Simulation summary

compound & symmetry & theory & bulk modulus K [GPa] \\
\hline
orthorhombic copper zinc silicon selenide & - & r2SCAN+rVV10 & 74 \\
AuInSe2 & I-42m, no. 121 & r²SCAN & 23 \\
CsNa2AsO4 & I-42m, no. 121 & r2SCAN+rVV10 & 49 \\
WRh6Sn & P4/mmm, no. 123 & r²SCAN & 255 \\
Fe8In2Sn & C2/m, no. 12 & r²SCAN & 132 \\
SbS2 & P2_1, no. 4 & r2SCAN+rVV10 & 20 \\
arsenic(V) sulfide & Fdd2, no. 43 & r2SCAN+rVV10 & 11 \\
Tm2MgC & R-3m & r²SCAN & 59 \\
Y5TeSe4 & C2/m & r2SCAN+rVV10 & 82 \\
TlSe-type In0.5Ga0.5Te & - & r2SCAN+rVV10 & 25 \\
Ca2ScPt7P3 & I-4m2, no. 119 & r²SCAN & 162 \\
SrCa2Mg & P4mm, no. 99 & r²SCAN & 19 \\